| Compound | Symmetry | Theory | Electric field gradient Vzz at Zn [×10²¹ V/m²] | η of the EFG at Zn | Magnitude of the Zn quadrupole coupling constant [MHz] | Zn NQR frequency ν_NQR (highest line) [MHz] | Electric field gradient Vzz at Be [×10²¹ V/m²] | η of the EFG at Be |
|---|---|---|---|---|---|---|---|---|
| BeCr4S8Zn | #216 | r2SCAN | 0.147 | 0.00 | 0.434 | 0.130 | 0.017 | 0.00 |